Task: estimate the DFT-r2SCAN result for MnP-type nickel monosilicide in Pnma.
Answer: mean Bader basin volume (Ni) 12.0 Å³ and mean Bader basin volume (Si) 11.8 Å³